{"formula": "zincblende AlP(110)", "sg": "F-43m", "case": "5.8 Å film", "xc": "r²SCAN", "surface energy γ [J/m²]": 1.10}
{"formula": "LiH", "sg": "Fm-3m", "case": "(110) surface, 11.4 Å film", "xc": "WC", "remark": "doubtful: it includes the strain energy of another functional's geometry", "surface energy γ [J/m²]": 0.80}
{"formula": "monoclinic Pb4S2SeTe(100)", "sg": "C2/m", "case": "7.0 Å film", "xc": "r²SCAN", "surface energy γ [J/m²]": 0.59}
{"formula": "moganite (SiO2)", "sg": "C2/c", "case": "(001)-oriented surface, 13.7 Å film", "xc": "DFT-LDA", "remark": "doubtful: it includes the strain energy of another functional's geometry", "surface energy γ [J/m²]": 2.33, "experiment": "SiO2 (amorphous): mean surface energy = 0.259 J/m² (296 K, heat of solution)"}
{"formula": "trigonal MgZnO2(11-20)", "sg": "P3m1", "case": "9.8 Å film", "xc": "BLYP", "remark": "doubtful: it includes the strain energy of another functional's geometry", "surface energy γ [J/m²]": 1.05}
{"formula": "CsCl-type MgAu(110)", "case": "16.1 Å film", "xc": "DFT-LDA", "remark": "doubtful: it includes the strain energy of another functional's geometry", "surface energy γ [J/m²]": 1.05}
{"formula": "half-Heusler MgPtSb(110)", "case": "9.0 Å film", "xc": "GGA-PBEsol", "remark": "doubtful: it includes the strain energy of another functional's geometry", "surface energy γ [J/m²]": 1.12}
{"formula": "cubic MoTi(110)", "sg": "Pm-3m", "case": "11.1 Å film", "xc": "EAM (force field)", "surface energy γ [J/m²]": 1.69}
{"formula": "tetragonal FeNiB2(100)", "sg": "I-4m2", "case": "4.4 Å film", "xc": "SevenNet-0 (machine-learned potential)", "surface energy γ [J/m²]": 2.27}
{"formula": "tetragonal SnSe2(110)", "sg": "I-42d", "case": "22.3 Å film", "xc": "PW91", "remark": "doubtful: it includes the strain energy of another functional's geometry", "surface energy γ [J/m²]": 0.43}
{"formula": "Zr2NiP", "sg": "P21/m", "case": "(010) surface, 3.6 Å film", "xc": "MACE-MPA-0 (machine-learned potential)", "surface energy γ [J/m²]": 1.91}
{"formula": "rhombohedral CoAl(11-20)", "sg": "R-3m", "case": "5.4 Å film", "xc": "GGA-PBEsol", "surface energy γ [J/m²]": 2.07}
{"formula": "FeMn", "sg": "P4/mmm", "case": "(101) surface, 4.0 Å film", "xc": "GGA-PBEsol", "remark": "doubtful", "surface energy γ [J/m²]": 2.85}
{"formula": "rhombohedral Al2O3(11-20)", "sg": "R3m", "case": "9.1 Å film", "xc": "r²SCAN", "surface energy γ [J/m²]": 1.73, "experiment": "Al2O3 (phase not stated): mean surface energy = 0.905 J/m² (polycrystal)"}
{"formula": "trigonal Ga3AlAs2Sb2(11-20)", "sg": "P3m1", "case": "4.2 Å film", "xc": "PBE+D3", "remark": "doubtful: it includes the strain energy of another functional's geometry", "surface energy γ [J/m²]": 0.56}
{"formula": "Na2HF", "sg": "P4/mmm", "case": "(110) surface, 4.7 Å film", "xc": "PBEsol+D3(BJ)", "remark": "doubtful: it includes the strain energy of another functional's geometry", "surface energy γ [J/m²]": 0.47}
{"formula": "rhombohedral InPb(11-20)", "sg": "R-3m", "case": "10.5 Å film", "xc": "GGA-PBE", "surface energy γ [J/m²]": 0.35}
{"formula": "tetragonal CoAl3(110)", "sg": "P4/mmm", "case": "7.8 Å film", "xc": "GGA-PBE", "surface energy γ [J/m²]": 1.62}
{"formula": "covellite CuS", "sg": "P63/mmc", "case": "(0001) surface, 13.7 Å film", "xc": "BLYP", "surface energy γ [J/m²]": 0.46}
{"formula": "rutile VO2", "sg": "P42/mnm", "case": "(001) surface, 5.6 Å film", "xc": "PET-OMat-S (machine-learned potential)", "surface energy γ [J/m²]": 1.23}
{"formula": "orthorhombic PtNiCuZn(110)", "sg": "Pmm2", "case": "6.5 Å film", "xc": "GGA-PBE", "surface energy γ [J/m²]": 1.30}
{"formula": "ZrSi2-type HfGe2(001)", "case": "9.4 Å film", "xc": "GGA-PBEsol", "surface energy γ [J/m²]": 1.37}
{"formula": "monoclinic HfTi2Si3C6(010)", "sg": "Cm", "case": "4.8 Å film", "xc": "PET-OMAD-S (machine-learned potential)", "surface energy γ [J/m²]": 2.01}
{"formula": "WC-type NbN", "sg": "P-6m2", "case": "(11-20) surface, 7.4 Å film", "xc": "PET-OMat-S (machine-learned potential)", "surface energy γ [J/m²]": 2.73}